DFT results

With DD-PBE0 on HSE06 geometries, we obtain for Be on Al's site next to Be on Al's site in wurtzite AlN (P63mc) (charge -1, spin 1/2, about Cs symmetry) an integrated spin density summed over all Al sites of 0.01 electrons, an integrated spin density summed over all Be sites of 0.01 electrons and an integrated spin density summed over all N sites of 0.98 electrons. With DD-PBE0 on HSE06 geometries, we obtain for a Co_i center in corundum (aluminum(III) oxide) (+2 charge state, S = 3/2, near-Ci symmetry) an integrated spin density summed over all Al sites of -0.01 electrons, an integrated spin density summed over all Co sites of 2.64 electrons and an integrated spin density summed over all O sites of 0.37 electrons.